Simulation summary

According to r2SCAN, In at the Al position in Ga7AlAs8 (F-43m) (alloy with an ordered atomic arrangement) has a Bader charge of the In atom (defect charge 0) of 0.83 e.
According to r2SCAN, In on Nb's site in ferroelectric LiNbO3 (R3c) (remark: this charge state isn't settled) has a Bader charge of the In atom (defect charge +4) of 2.00 e, a Bader charge of the In atom (defect charge +3) of 1.98 e and a Bader charge of the In atom (defect charge +1) of 2.02 e.